orthorhombic Ca<sub>2</sub>Au<sub>3</sub>Sb (Fmmm), Sb-121 Moessbauer spectrometry / r²SCAN / Sb Mössbauer isomer shift with respect to InSb 0.67 mm/s / signed quadrupole coupling constant (QCC) of Sb 7.07 mm/s / electric field gradient V<sub>zz</sub> at Sb -16.1 ×10²¹ V/m² / η of the EFG at Sb 0.08
monoclinic CoPt<sub>2</sub>Ge<sub>4</sub> (C2/m) / r²SCAN / C<sub>46</sub> 25.6 GPa
Zr3IrPtAuZn3 (P-6) / r²SCAN / average Bader volume of Zr 13.8 Å3 / average Bader volume of Ir 24.4 Å3 / average Bader volume of Pt 24.7 Å3 / average Bader volume of Au 23.2 Å3 / average Bader volume of Zn 14.6 Å3
Ag6(BO4)(SO4) (I41/amd) / r²SCAN / minimum sulfur–oxygen bond distance d<sub>min</sub> 1.48 Å / minimum boron–oxygen bond distance d<sub>min</sub> 1.49 Å / minimum silver–oxygen bond distance d<sub>min</sub> 2.15 Å
orthorhombic Y<sub>2</sub>Pt<sub>2</sub>Si<sub>3</sub> (Cmcm) / r²SCAN / K<sub>0</sub> 141 GPa
tetragonal MgZr<sub>4</sub>Pd (P4/mmm) / r²SCAN / average volume per atom 22 Å3/atom
tetragonal Pd<sub>5</sub>SnBi (P4/mmm) / r²SCAN / volume-normalized absorption cross section of a small nanosphere in water (400–700 nm) 19 μm²/μm³ / volume-normalized absorption cross section of a small nanosphere in water (700–1350 nm) 4.1 μm²/μm³
chalcopyrite AgInS<sub>2</sub> / r²SCAN / sulfur 3p band centre (filled states only, valence band top at zero) -2.96 eV